[DFT (PBEsol)] Pca2₁ HfO2 with Al on 6.25% and Ta on 6.25% of the cation sites, uniform switching through the tetragonal structure, (001) film, ε_biax = -2%, one quasirandom Hf28Al2Ta2O64 cell (remark: the same calculation in r2SCAN+rVV10 missed its lab check; real films switch at far lower fields): E_c,int from the path's maximum slope, forward direction = 20.8 MV/cm, intrinsic coercive field from the maximum slope of the switching path, backward = 21.6 MV/cm
[DFT (LDA)] wurtzite AlN with In on 12.5% of the cation sites and Y on 12.5% of the cation sites, stress-free, one quasi-random Al36In6Y6N48 cell, uniform polarization reversal through the layered hexagonal structure (remark: the same calculation in r2SCAN+rVV10 missed its lab check; real films switch at far lower fields): E_c,int from the path's maximum slope, forward direction = 25.9 MV/cm, intrinsic coercive field from the maximum slope of the switching path, backward = 25.8 MV/cm